DFT results

r2SCAN, of the electrons alone, at long wavelengths run on NaNbO2F2 (Pc) finished: refractive index = 1.826, linear birefringence = 0.383
r2SCAN, quasi-harmonic to first order run on antifluorite Be2C finished: mean linear thermal expansion coefficient at 300 K from r2SCAN = 7.2 10⁻⁶/K, r2SCAN average linear TEC in the range 300–1000 K = 11.1 10⁻⁶/K, average Grüneisen parameter at 300 K (r2SCAN) = 1.36 [expt.: linear thermal expansion coefficient = 10.1 10⁻⁶/K (antifluorite, 298 to 773 K)]